DFT results

| formula | symmetry | functional | result |
|---|---|---|---|
| Ca2Ir3PtGe4 | P-4m2 | r2SCAN | mean Bader charge (Ca) 1.44 e; mean Bader charge (Ir) -1.15 e; mean Bader charge (Pt) -0.84 e; mean Bader charge (Ge) 0.35 e |
| PaPu2F12 | C2/m | r2SCAN+U | mean Bader charge (Pa) 3.37 e; mean Bader charge (Pu) 2.67 e; mean Bader charge (F) -0.73 e |
| Mg2Au4ZnIn | R-3m | r2SCAN | mean Bader charge (Mg) 1.64 e; mean Bader charge (Au) -1.10 e; mean Bader charge (Zn) 0.55 e; mean Bader charge (In) 0.58 e |
| BaAg6As2 | P4/mmm | r2SCAN | mean Bader charge (Ba) 1.36 e; mean Bader charge (Ag) 0.00 e; mean Bader charge (As) -0.70 e |